Calculated properties

[r2SCAN meta-GGA] LaPd4Ag (Cmmm, no. 65), (221) surface plane: surface energy = 1.28 J/m2
[r2SCAN+rVV10] WSeS (P-6m2, no. 187), (10-12) surface plane (remark: may be polar): surface energy = 1.34 J/m2